* Sc12Cu5Sn (Immm): r2SCAN meta-GGA net spin moment 0.03 μ_B/atom
* Ca₃FeN₃ (P6₃/m, No. 176): r2SCAN meta-GGA net spin moment 0.00 μ_B/atom
* Li4MnV3O8 (C2/m): r2SCAN+U net spin moment 0.12 μ_B/atom
* Ba6IrPd2Au (R3): r2SCAN meta-GGA net spin moment 0.04 μ_B/atom
* Li₂NpPuN₄ (I4̄m2, No. 119): r2SCAN meta-GGA net spin moment 0.62 μ_B/atom
* BaMnRuAs₂ (I4̄m2, No. 119): r2SCAN meta-GGA net spin moment 0.52 μ_B/atom
* K3Ce3ZrS8 (R-3m): r2SCAN+rVV10 net spin moment 0.07 μ_B/atom
* Hf₂V₃Ga₄ (P2₁/c, No. 14): r2SCAN meta-GGA net spin moment 0.10 μ_B/atom
* CsMn(CN)₃ (Fm3̄m, No. 225): r2SCAN meta-GGA net spin moment 0.12 μ_B/atom
* Cs2Os2OF10 (P2/c): r2SCAN meta-GGA net spin moment 0.00 μ_B/atom
* Rb₃Mn₂O₈ (R3̄m, No. 166): r2SCAN+U net spin moment 0.08 μ_B/atom
* FeGe₂ (P4₂/mnm, No. 136): r2SCAN meta-GGA net spin moment 0.00 μ_B/atom